Crystal	Symmetry	Case	Functional	Energy of formation [eV per atom]
Ba3Sb2P4	P-1	-	r2SCAN	-0.9
strontium nickel carbide (SrNi2C2)	Pm	-	r2SCAN	-0.1
ScSi	Cmcm	-	r2SCAN	-0.7
iron gallium oxide (Fe3GaO6)	R3	-	r2SCAN+U	-1.8
strontium zinc antimonide (SrZnSb3)	P2_1/m	-	r2SCAN	-0.5
lithium cobalt ruthenium oxide (LiCoRuO4)	Imma	-	r2SCAN	-1.4
Rh2PdPtIn2Sb2	Pm	-	r2SCAN+rVV10	-0.5
K2ScAlV8Si15O46	P1	-	r2SCAN+U+rVV10	-2.9
intermetallic LuScVFe3	R3m	-	r2SCAN	-0.1
CuNi2PtO5	P21/m	-	r2SCAN+U	-0.8
YAl(BO3)2	P6_3/m	-	r2SCAN	-3.2
barium palladium molybdenum telluride (Ba2PdMoTe4)	P1	-	r2SCAN	-1.2
Au5SbS4	P2_1/c	-	r2SCAN+rVV10	-0.1
intermetallic Cs2TlIn2	I4/mmm	-	r2SCAN+rVV10	-0.3
rhodium vanadium sulfide (RhVS4)	P2/c	-	r2SCAN+rVV10	-0.8
intermetallic Mn13Pd7Ga	Imm2	-	r2SCAN	-0.4
ScZrN	P3m1	no spin	r2SCAN	-1.3
strontium molybdenum oxide (SrMo8O12)	P4/mnc	-	r2SCAN	-2.0
YNbCo	Pbcm	-	r2SCAN	0.1
scandium chromium molybdenum nitride (Sc2CrMoN4)	C2	-	r2SCAN	-1.4
strontium lanthanum scandium nitride (Sr3LaScN4)	P-1	-	r2SCAN+rVV10	-1.2
scandium tantalum nitride (Sc2Ta2N)	P4/nmm	-	r2SCAN	-0.8
Sc2Te2Se	C2/m	-	r2SCAN+rVV10	-1.6
Ni2Zr(CN2)N2	C2/m	-	r2SCAN+rVV10	-0.2